First-principles data

At the PET-OMat-S (machine-learned potential) level, Zn6Se5Te (P3m1, no. 156) shows a shear modulus (Hill average) of 24.92 GPa, a Young's modulus (Hill average) of 64.54 GPa, an elastic constant C11 of 87.72 GPa, an elastic constant C12 of 38.99 GPa, an elastic constant C13 of 29.11 GPa and an elastic constant C33 of 103.0 GPa.
According to MS2, a 2D sheet of Ge4Te3S (strained +2.4% along both in-plane axes) has an electron affinity of 3.60 eV.
According to PBE, ZrCu (Pm-3m) (-0.75% biaxial strain in the (001) plane) has a volume of 17.4 Å³/atom.
According to PBE, Ta3CN2 (Ima2, no. 46) (remark: doubtful: it includes the strain energy of another functional's geometry) has an energy of formation of -0.90 eV/atom.
At the PBE level, HfCd (P4/nmm) (on the lattice of TiCd) shows a resistivity times mean free path, ρλ (in the basal plane) of 11.32 10⁻¹⁶ Ω m² and a resistivity times mean free path, ρλ (along c) of 20.15 10⁻¹⁶ Ω m².
According to PBEsol, barium metastannate (R-3c, no. 167) has an energy of formation of -2.30 eV/atom.
At the SevenNet-l3i5 (machine-learned potential) level, PtSr2TeO6 (I4/m, no. 87) ((100)-plane biaxial strain: -0.75%) shows an energy relative to the unstrained cell of 0.948 meV/atom and a mean in-plane stress, positive in tension of -1.454 GPa.
According to r2SCAN, MnV2O6 (C2/m) (at 16 GPa) has a net moment of 0.56 μB/atom.
According to PBE, BiCs3SbBr9 (P3m1, no. 156) (-2.4% uniaxial deformation along [1-100]) has a mean electron mass of 0.43 m_e.
According to PBEsol, NiAs-type CrTe (P63/mmc) (-1% uniaxial strain along [11-20]) has a density of states within about 0.2 eV of the Fermi level of 0.726 states/eV per atom, a mean Fermi velocity of 3.733 10⁵ m/s, a spin polarisation near the Fermi level of 42.22 %, a largest spin moment on one atom of 3.183 μB, an energy relative to the unstrained cell of 0.486 meV/atom and a uniaxial stress, positive in tension of -0.794 GPa. When unstrained CrTe (NiAs type, P63/mmc) is measured, the ordered moment is 2.45 μB (for Cr).
According to PW91, BiFeZr2Te2 (P-4m2, no. 115) has a net moment of 0.33 μB/atom.
At the PBE level, GeBiSbTe4 (C2/m, no. 12) ((001)-plane biaxial strain: +2%) shows a lattice constant a of 27.43 Å, a lattice constant b of 4.432 Å, a lattice constant c of 7.412 Å, a density of 6.755 g/cm³, a mean distance to the nearest neighbour of 2.987 Å and a shortest distance from Bi to its first shell of neighbours of 3.100 Å.
At the PBE level, In4ZnMgN4F4 (F-43m, no. 216) shows a calculated band gap of 0.00 eV.
At the revPBE level, InSc2YN4 (I4/mmm, no. 139) (remark: doubtful) shows a hole mass (harmonic mean over directions) of 0.426 m_e.
At the PET-MAD-S 1.6 (machine-learned potential) level, hafnium titanate (P21, no. 4) shows a volume of 10.6 Å³/atom.
At the PBE level, V2TiWSe8 (C2/m, no. 12) shows a volume of 20.4 Å³/atom.